DFT results

Task: estimate the MACE-MPA-0 (machine-learned potential) result for Ga5AlN3Sb3 in Pm (-1% (010) biaxial strain).
Answer: average volume per atom 22.4 Å³/atom

Task: estimate the r2SCAN result for Mn2NiGaN in P4/mmm (+5.4% shear strain between [001] and [100]).
Answer: magnetization M 1.08 Bohr magnetons per atom